Within PBEsol on HSE06 bands+SOC, tetragonal ordered AlP0.75As0.25 (space group P-4m2, #115) (+2% biaxial strain in the (001) plane) is found to have an average electron mobility in the strained plane at room temperature of 706.5 cm²/(V s), an orientation-averaged mobility of holes at room temperature of 228.8 cm²/(V s) and a mobility of holes along the normal to the strained plane at room temperature of 293.6 cm²/(V s).